First-principles data

the reaction RuCl4* → RuCl3* + Cl* on Al-terminated RuAl(100) precovered with 6.5 CH3 per nm², 1.07 nm² cell by rev-vdW-DF2 (remark: this method missed its lab check on clean surfaces' barriers; the layer rearranges into a higher form than its reference, and a lower one may exist) → activation barrier from the adsorbed reactant 0.31 eV, energy of the transition state relative to the gas-phase reactant -2.41 eV, energy of the transition state less that on the clean surface, both relative to the gas 3.90 eV
surface reaction HCOOH* → HCO* + OH* on the (10-15) facet of Ru precovered with 1.2 1,3-CHD nm⁻², 1.69 nm² cell, chd: 1,3-cyclohexadiene by RPBE//rev-vdW-DF2 → activation barrier from the adsorbed reactant 0.39 eV, reverse activation barrier from the separately adsorbed products 0.69 eV
elementary step Si3H8* → SiH3SiH2* + SiH3* on the Si-terminated C54-TiSi2(111) slab bearing 3.7 N(CH3)2 species per nm², periodic surface cell of 1.36 square nanometres by rev-vdW-DF2 (remark: this method missed its lab check on clean surfaces' barriers; an adsorbed state may be short-lived; it may split as it lands; the layer rearranges into a higher form than its reference, and a lower one may exist; a lower path, on which other bonds change too, may exist) → activation barrier from the adsorbed reactant 1.29 eV
Si2Cl6* → SiCl2SiCl3* + Cl* step on Si-terminated Mo3Si(110) at a PF3 precoverage of 3.0 nm⁻², periodic surface cell of 1.35 square nanometres by rev-vdW-DF2 (remark: this method missed its lab check on clean surfaces' barriers; the layer rearranges into a higher form than its reference, and a lower one may exist) → activation barrier from the adsorbed reactant 0.35 eV
the reaction Ir(MeCp)(cod)* → Ir(cyclo[C(CH2)CHCHCHCH])(cod)* + H* on Ir(211) precovered with 7.7 NH per nm², 1.82 nm² cell, cod: 1,5-cyclooctadiene by r2SCAN+rVV10//rev-vdW-DF2 (remark: the same calculation in rev-vdW-DF2 missed its lab check on clean surfaces' barriers) → activation barrier from the adsorbed reactant 1.39 eV, energy of the transition state relative to the gas-phase reactant 0.12 eV
reaction Ni(dmap)2* → Ni(dmap)* + dmap* on Ni/Si-terminated NiSi(111) precovered with 2.6 H per nm², 1.54 nm² cell, dmap: 1-dimethylamino-2-propoxide by RPBE//rev-vdW-DF2 → activation barrier from the adsorbed reactant 0.15 eV, energy of the transition state relative to the gas-phase reactant -1.73 eV
the reaction Al(CH3)2Cl* → Al(CH3)Cl* + CH3* on Al/Ni-terminated NiAl(110) precovered with 3.2 PF3 per nm², 0.94 nm² cell by rev-vdW-DF2 (remark: this method missed its lab check on clean surfaces' barriers; it may split as it lands) → activation barrier from the adsorbed reactant 0.29 eV
the reaction MoOCl3* → MoCl3* + O* on Mo(110) precovered with 14.3 Zn per nm², 1.12 nm² cell by rev-vdW-DF2 (remark: this method missed its lab check on clean surfaces' barriers) → activation barrier from the adsorbed reactant 1.72 eV, energy of the transition state relative to the gas-phase reactant -0.07 eV, energy of the transition state less that on the clean surface, both relative to the gas 4.72 eV
the reaction BH2OC(CF3)(CHC(CF3)(O))* → hfac* + BH2* on Cu(111), hfac: hexafluoroacetylacetonate by rev-vdW-DF2 (remark: this method missed its lab check; a lower, chelated state may have been missed) → activation barrier from the adsorbed reactant 0.85 eV
CHCHCCHCHCHCCO* dissociation into CHCHCCHCHCHC* and CO* on Rh(100) by optB88-vdW//rev-vdW-DF2 (remark: the same calculation in rev-vdW-DF2 missed its lab check) → activation barrier from the adsorbed reactant 0.70 eV
the reaction Al(CH3)I* → AlI* + CH3* on Al/Cu-terminated θ-CuAl2(101) by RPBE//rev-vdW-DF2 → activation barrier from the adsorbed reactant 0.71 eV
SiF3I(a) → SiF2I(a) + F(a) on CoSi2(110)-Co/Si by RPBE//rev-vdW-DF2 (remark: the path may rise further; only an estimate, as no saddle converged; the reactant is unbound in this method, so this means little) → activation barrier from the adsorbed reactant 0.48 eV